DFT results

The (10-10) facet of δ′-niobium nitride (P63/mmc) was studied in DFT (PBE), where its work function φ equals 3.59 eV. Experiment gives NbN (phase not stated) a work function of 3.92 eV.
The (011) facet of orthorhombic indium vanadate was studied in band alignment in G0W0 (on r²SCAN's bands), where its G0W0 ionization potential equals 9.30 eV and its electron affinity χ of the lowest-energy surface from G_0W_0 equals 3.96 eV.
CsCl-type ZrRh was studied in r²SCAN+rVV10, where its calculated density equals 9.22 g/cm^3, its E_hull (compound itself excluded from the hull) equals 70 meV atom⁻¹, its energy of cohesion equals 6.69 eV per atom and its DOS(E_F) equals 0.92 per eV per atom.
Pb2OF2 (P42/nmc) was studied in HSE06 hybrid DFT, where its calculated band-gap energy equals 3.84 eV.
Sr4Ca2Se3Cl6 (P31m) was studied in rev-vdW-DF2, where its E_form equals -2.43 eV per atom.
the NbN electrode on HfO2/SiO2 (1.8 nm/1 nm) with 1 cap-plane Sc, 3 oxygen-plane N and 2 of the second-plane sites unoccupied was studied in DFT (PBEsol), where its interfacial work of separation equals 6.82 J m⁻².
Within r2SCAN meta-GGA, CsAu(IO3)4 (C2) is found to have a calculated density of 5.40 g/cm^3, an E_hull (compound itself excluded from the hull) of 5 meV atom⁻¹ and an energy of cohesion of 2.86 eV per atom.
La2W2C3 (C2/m) was studied in r2SCAN meta-GGA, where its E_form equals -0.24 eV per atom.
Ce2AsN2 (I4/mmm) was studied in r2SCAN meta-GGA, where its calculated density equals 6.53 g/cm^3, its energy of cohesion equals 5.52 eV per atom and its DOS(E_F) equals 0.253 per eV per atom.
Within r²SCAN+rVV10, Na3Cu3Se2S (Cmcm) is found to have an E_form of -0.74 eV per atom.
Within r2SCAN meta-GGA, rubidium metavanadate (RbVO3) (Pbcm) is found to have an ε_∞ (r2SCAN) of 3.08.
Within HSE06 hybrid DFT, Bi3ReO8 (I213) is found to have a calculated band-gap energy of 3.86 eV.
Within VASP (PBEsol with hybrid band edges), WSe2:As ([As] = 10^20.25 cm⁻³, growth temperature 600 °C, anion share 0) is found to have a log10 p (cm^-3) of 19.17, an acceptor transition level relative to the VBM of 0.189 eV and a dopant supersaturation of 0.571 eV.
C15 CuBe2 was studied in r2SCAN meta-GGA, where its magnetic moment equals 0.00 Bohr magnetons per atom.
Within VASP (HSE06) and PyCCE, 3C-SiC:NV⁻ (side Sn, back Sn, strain ε = (+1.2%, +0.6%, 0%), ¹³C = 4.9%, ²⁹Si = 1%) is found to have a C-13 Fermi contact constant A_FC at C1 of 121 MHz, a number of nuclear memory qubits per defect of 0.607 and a FID time T2* of 1.33 µs.
Mg2Zr3 (P-3m1) was studied in BEEF-vdW, where its calculated density equals 4.57 g/cm^3 and its DOS(E_F) equals 1.01 per eV per atom.
Within r²SCAN+rVV10, the (001) facet of Pd5TlAs (P4/mmm) is found to have an E_surf of 1.48 J m⁻².
PbVO3Cl (Pca21) (no spin) was studied in r²SCAN+rVV10, where its E_form equals -2.10 eV per atom.
ScIr4In4 (R-3m) was studied in r2SCAN meta-GGA, where its E_form equals -0.43 eV per atom.
Within r2SCAN meta-GGA, LaGdAl2O6 (R32) is found to have a calculated band-gap energy of 4.21 eV.
The (0001) facet of lithium borocarbide (LiBC) (P63/mmc) (another cut) was studied in r2SCAN meta-GGA (remark: may be polar), where its E_surf equals 2.09 J m⁻².
The (110) facet of LiAlSi2N4 (I-4) was studied in r2SCAN meta-GGA, where its E_surf equals 3.08 J m⁻².
P impurity in strained Si(001) under As (ε = +2%, Δμ_As = −0.33 eV) was studied in our DFT code (LDA), where its excess surface free energy per unit area equals 0.819 J m⁻², its clearing threshold in Δμ equals -0.902 eV, its surface stress (mean) equals 1.97 N/m and its absolute chemical potential offset from the nearest phase boundary equals 0.53 eV.
microporous SiO2 (IZA code ATO) at 207 K under a pressure of 6 bar was studied in PBE-D3(BJ), where its energy relative to quartz equals 8.5 kJ/mol per T.